First-principles data

## fluorine on the Si(111) surface strained by +1%
PBEsol results
remark: counted from the hydrogen-terminated face
surface stress change Δτ: -0.358 N/m